Computed values

1. In3Al2PSb4 in R3m: PET-OMat-S (machine-learned potential) (remark: without LO-TO splitting) highest phonon wavenumber at q = 0 (without LO–TO splitting) 402 1/cm
2. SrSiN2 in I-42d: r2SCAN (remark: without LO-TO splitting) highest phonon wavenumber at q = 0 (without LO–TO splitting) 944 1/cm
3. InAl7N5AsP2 in Pm, +2% uniaxial strain along [010]: SOGGA11 (remark: without LO-TO splitting) highest phonon wavenumber at q = 0 (without LO–TO splitting) 722 1/cm
4. LaHfNbO6 (lanthanum hafnium niobium oxide) in P-31c, +0.5% biaxial strain in the (0001) plane: PBEsol (remark: without LO-TO splitting) highest phonon wavenumber at q = 0 (without LO–TO splitting) 704 1/cm
5. Mg2Zn2S3Se in P3m1, +2% uniaxial strain along [11-20], other dimensions held: PBEsol (remark: without LO-TO splitting) highest phonon wavenumber at q = 0 (without LO–TO splitting) 373 1/cm
6. YPdP (yttrium palladium phosphide) in P63/mmc, +1% biaxial strain in the (0001) plane: HSE06 (remark: without LO-TO splitting) highest phonon wavenumber at q = 0 (without LO–TO splitting) 290 1/cm
7. MgCd3Te3Se in R3m: PET-OMAD-S (machine-learned potential) (remark: without LO-TO splitting) highest phonon wavenumber at q = 0 (without LO–TO splitting) 264 1/cm
8. Au7Co intermetallic in Fm-3m: HISS (remark: not the ground state; without LO-TO splitting) highest phonon wavenumber at q = 0 (without LO–TO splitting) 157 1/cm
9. Sc3Al2N5 in C2/m: PBEsol (remark: without LO-TO splitting) highest phonon wavenumber at q = 0 (without LO–TO splitting) 678 1/cm
10. BaMgAlSn2 intermetallic in I-4m2, +2.25% shear strain between [001] and [100]: PBEsol (remark: without LO-TO splitting) highest phonon wavenumber at q = 0 (without LO–TO splitting) 238 1/cm
11. Rb2AgRhH6 in P-3m1: r2SCAN+D3(BJ)-ATM (remark: without LO-TO splitting) highest phonon wavenumber at q = 0 (without LO–TO splitting) 1833 1/cm
12. Al2NP in P3m1, +1.6% biaxial strain in the (11-20) plane: r2SCAN (remark: without LO-TO splitting) highest phonon wavenumber at q = 0 (without LO–TO splitting) 639 1/cm
13. PdSn intermetallic in P63/mmc: LDA (remark: without LO-TO splitting) highest phonon wavenumber at q = 0 (without LO–TO splitting) 229 1/cm
14. Ti4Pt3Cu intermetallic in Pmmm: EAM (force field) (remark: without LO-TO splitting) highest phonon wavenumber at q = 0 (without LO–TO splitting) 291 1/cm
15. Ga3AlN3As in Cm: r2SCAN (remark: without LO-TO splitting) highest phonon wavenumber at q = 0 (without LO–TO splitting) 635 1/cm
16. BeZn2STe2 in P63mc, +1.5% biaxial strain in the (11-20) plane: PBEsol (remark: without LO-TO splitting) highest phonon wavenumber at q = 0 (without LO–TO splitting) 563 1/cm
17. Al3W2Mo in P2/m: HSE06 (remark: without LO-TO splitting) highest phonon wavenumber at q = 0 (without LO–TO splitting) 370 1/cm
18. Ta3WCo2 intermetallic in Fmm2, -0.75% biaxial strain in the (001) plane: HSE06 (remark: without LO-TO splitting) highest phonon wavenumber at q = 0 (without LO–TO splitting) 368 1/cm
19. K2LiSb (potassium lithium antimonide) in F-43m: MACE-MPA-0 (machine-learned potential) (remark: without LO-TO splitting) highest phonon wavenumber at q = 0 (without LO–TO splitting) 211 1/cm
20. TaO (tantalum(II) oxide) in R-3m: HISS (remark: without LO-TO splitting) highest phonon wavenumber at q = 0 (without LO–TO splitting) 410 1/cm
21. ZrPtCoAl intermetallic in F-43m: HSE06 (remark: not the ground state; without LO-TO splitting) highest phonon wavenumber at q = 0 (without LO–TO splitting) 265 1/cm
22. LaCuSi (lanthanum copper silicide) in P63/mmc, on the lattice of LaZnSi: r2SCAN (remark: without LO-TO splitting) highest phonon wavenumber at q = 0 (without LO–TO splitting) 269 1/cm
23. Ti2TaW5 in C2/m, +4.5% biaxial strain in the (001) plane, other dimensions held: PET-OMAD-S (machine-learned potential) (remark: without LO-TO splitting) highest phonon wavenumber at q = 0 (without LO–TO splitting) 263 1/cm
24. SnO2 (stannic oxide) in Pnma: PBEsol (remark: without LO-TO splitting) highest phonon wavenumber at q = 0 (without LO–TO splitting) 622 1/cm; vs observed: SnO2 (rutile, P42/mnm): highest zone-centre phonon 782 cm⁻¹ (single crystal, B2g, Raman active)
25. BaCa2Br6 (barium calcium bromide) in P-31m, +1.2% uniaxial strain along [0001]: PBEsol (remark: without LO-TO splitting) highest phonon wavenumber at q = 0 (without LO–TO splitting) 212 1/cm
26. Mn2CoAl intermetallic in F-43m, +1.5% biaxial strain in the (110) plane: PBEsol (remark: doubtful; without LO-TO splitting) highest phonon wavenumber at q = 0 (without LO–TO splitting) 379 1/cm
27. InGaAlSb3 in Imm2: PBEsol (remark: without LO-TO splitting) highest phonon wavenumber at q = 0 (without LO–TO splitting) 315 1/cm
28. TiHfGe in P4/nmm: PBEsol (remark: without LO-TO splitting) highest phonon wavenumber at q = 0 (without LO–TO splitting) 264 1/cm
29. La2CdCuSi2 (lanthanum cadmium copper silicide) in P-6m2: MACE-MPA-0 (machine-learned potential) (remark: without LO-TO splitting) highest phonon wavenumber at q = 0 (without LO–TO splitting) 297 1/cm
30. Ga4PSb3 in Cm, -0.8% biaxial strain in the (001) plane: CHGNet 0.3.0 (machine-learned potential) (remark: without LO-TO splitting) highest phonon wavenumber at q = 0 (without LO–TO splitting) 253 1/cm
31. Rb2NaCdF6 (rubidium sodium cadmium fluoride) in Fm-3m: PBEsol (remark: without LO-TO splitting) highest phonon wavenumber at q = 0 (without LO–TO splitting) 431 1/cm
32. Zn3SSeTe in Imm2: Stillinger-Weber (force field) (remark: without LO-TO splitting) highest phonon wavenumber at q = 0 (without LO–TO splitting) 426 1/cm